Calculated properties

## Pd in Fm-3m, interstitial He (He_i), another low site, He next to 4 Pd, 1.61 Å from the nearest ideal Pd site
DFT (r2SCAN) results
remark: run without spin, though r2SCAN would give the crystal moments
Bader charge of He: -0.07 e
Bader volume of He: 3.6 Å³

## RuO2 in P4_2/mnm, He trapped at a vacancy of O, He next to 3 Ru and 1 O
DFT (r2SCAN) results
remark: run without spin, though r2SCAN would give the crystal moments
Bader charge of He: -0.04 e
Bader volume of He: 5.7 Å³

## Ru2Al3 in I4/mmm, He trapped at a vacancy of Al, the lowest of the inequivalent Al sites, He next to 9 Al and 5 Ru
DFT (r2SCAN) results
Bader charge of He: -0.12 e
Bader volume of He: 5.3 Å³

## RhSi in Pnma, He migration by the interstitial mechanism, on the way He takes a site of Si and pushes that atom out, at the highest saddle for diffusion in three dimensions, He next to 4 Rh and 3 Si, host Si displaced off the lattice sites
DFT (r2SCAN) results
Bader charge of He: -0.10 e
Bader volume of He: 4.1 Å³

## RhAl in Pm-3m, He trapped at a vacancy of Al, He next to 8 Rh and 6 Al
DFT (r2SCAN) results
Bader charge of He: -0.10 e
Bader volume of He: 5.1 Å³